Computed values

Crystal	Symmetry	Case	Theory	Remark	Result
tetragonal SrRu2As2(100) slab	I4/mmm	slab thickness = 4.2 Å	MACE-MPA-0 (machine-learned potential)	-	surface energy per unit area 1.10 J m⁻²
cubic Li2PdIn(110) slab	F-43m	slab thickness = 6.7 Å	LDA	-	work function Φ 3.72 eV
trigonal Na2LiF3(10-10) slab	P-3m1	slab thickness = 11.0 Å	GGA-PBE	-	electron affinity (EA) 1.59 eV
WMo2Ge6	C2/m	-	r²SCAN	-	density of states within about 0.4 eV of the Fermi energy 0.201 states/eV per atom
tetragonal YScN2(110) slab	P4/mmm	slab thickness = 9.4 Å	HSE	-	electron affinity (EA) 2.61 eV
tetragonal TiCrN2	P4/mmm	-	WC	-	total magnetic moment per atom 0.62 Bohr magnetons per atom
monoclinic Ta2Nb2Mo2C3(001) slab	C2/m	slab thickness = 14.0 Å	GGA-PBEsol	-	density of states within about 0.2 eV of the Fermi energy 0.525 states/eV per atom
Sn2GeSi5	R3m	-	GGA-PBEsol	-	density of states within about 0.4 eV of the Fermi energy 0.074 states/eV per atom
wurtzite boron phosphide(10-10) slab	-	slab thickness = 13.9 Å	GGA-PBE	-	surface energy per unit area 1.47 J m⁻²
rhombohedral HfZr3CN3	R3m	sulfur on the nitrogen site (site 2 of 3), 1 of 12 replaced	SevenNet-l3i5 (machine-learned potential)	-	substitution energy 1.38 eV
rhombohedral CaCdSn2O6	R3	-	GGA-PBE	-	formation energy from the elements -1.84 eV/atom
HfNiSi2	Pmn21	(100) surface, 3.8 Å film	GGA-PBEsol	-	density of states within about 0.2 eV of the Fermi energy 0.413 states/eV per atom
β-Y2Si2O7	C2/m	(110) surface, 5.4 Å film	GGA-PBEsol	-	IP 6.06 eV
rhombohedral NaMoSO(11-20) slab	R3m	slab thickness = 4.6 Å	GGA-PBEsol	-	work function Φ 2.90 eV
B2 AgCd(110) slab	-	slab thickness = 7.0 Å	r²SCAN	-	work function Φ 4.33 eV
pyrite-type silicon diphosphide	-	boron on the phosphorus site, 1 of 16 replaced	GGA-PBE	doubtful: it includes the strain energy of another functional's geometry	substitution energy 1.70 eV